First-principles data

| Compound | System | Functional | Remark | Oxygen-17 quadrupolar coupling C_Q [MHz] | η (EFG) |
|---|---|---|---|---|---|
| amorphous InGaZnO4 of low density (5.24 g/cm³) | O atom (bonded to 3 In; to 4 In without the defect; 3.01 Å from the defect) at an O vacancy holding one H (charge -1; as H on metal; the missing O was bonded to 2 In and 1 Ga; nearest metals Ga at 1.8 Å, In at 2.2 Å, In at 2.5 Å, Ga at 3.2 Å and In at 3.5 Å) | r2SCAN | such values missed their lab check; a learned potential made the glass; metals trap two of the electrons, and in HSE06 such forms are almost never as stable as charge +1; includes a lasting rearrangement of the glass | 5.41 | 0.59 |